[DD-RSH-CAM] MgZn2N2 (P-3m1), Zn_N center (remark: further charges may be stable): (3+/2+) defect level above the top of the valence band = 1.39 eV, (3+/2+) defect level below the bottom of the conduction band = 0.23 eV, (2+/+) defect level above the top of the valence band = 1.61 eV, (2+/+) defect level below the bottom of the conduction band = 0.01 eV
[r2SCAN+rVV10 with HSE06 band edges] KDyS2 (R-3m), K_i center, growth conditions giving the lowest defect formation energy: E_form at the VBM (q = +1) = -0.58 eV, E_form at the VBM (q = 0) = 2.58 eV
[r2SCAN+rVV10 with HSE06 band edges] Y2TeSe2 (Immm), Br_Se center, growth conditions giving the lowest defect formation energy: E_form (E_F at midgap) = -0.25 eV
[r2SCAN meta-GGA] NiAs-type CrSe, (10-11) surface, a half-occupied layer of Cr termination above Se: average surface stress (f_xx + f_yy)/2 (positive in tension) = 1.1 N/m